Crystal  Symmetry  System  Functional  Remark  Result
wurtzite beryllium oxide  P63mc  O vacancy defect complexed with a H interstitial defect (Vac_{O}–H_{i})  PBE0  -  transition level above valence band (-1/-3) 8.78 eV
monoclinic HfO2  P21/c  S on O's site next to S on O's site  r2SCAN meta-GGA  S_O–S_O(+6) may not be converged; the host may rearrange around S_O–S_O(+6); a level of S_O–S_O may be missing  binding energy (positive if they attract) (S_O(+2) + S_O(+4) → S_O–S_O(+6)) -0.01 eV
NdP5  P21/m  (110) facet, top layer NdP, then P, from the bulk band edges  HSE06 hybrid DFT  4f levels left out  ionization energy 4.73 eV
Mg3HgS4  Pmn21  (110) facet, top layer HgS, then MgS  r2SCAN meta-GGA  -  outer atoms move out from slab middle (S) 0.08 Å; outer atoms move out from slab middle (Hg) -0.44 Å
α-quartz silica  P3221  C replacing Si complexed with N replacing O (CSi–NO)  PBE0  C_Si–N_O(+2) has rearranged away from the named sites  binding energy (positive if they attract) (C_Si(+1) + N_O(+1) → C_Si–N_O(+2)) 1.74 eV
NaS2 (sodium tetrasulfide)  I-42d  N replacing S (NS), site 16e at 0.12 0.65 0.65  r2SCAN with HSE06 band edges  -  transition level above valence band (+1/0) 0.80 eV; transition level below conduction band (+1/0) 2.29 eV; transition level above valence band (0/-1) 1.98 eV; transition level below conduction band (0/-1) 1.11 eV
BaSiN2  Cmce  P replacing Si (PSi), in the growth that favours it most  r2SCAN with HSE06 band edges  -  formation energy with Fermi level in mid gap 0.41 eV
AgAl3As2Te2  P-4m2  Te vacancy defect (VTe)  r2SCAN+rVV10 with HSE06 band edges  further charges may be stable  zero phonon line (electron capture at charge 0) 0.78 eV; relaxation energy (electron capture at charge 0) 0.21 eV; mean phonon energy (electron capture at charge 0) 24 meV; lower bound on the Huang Rhys factor (electron capture at charge 0) 8.8; classical barrier to nonradiative capture (electron capture at charge 0) 0.40 eV; emission peak if radiative (electron capture at charge 0) 0.58 eV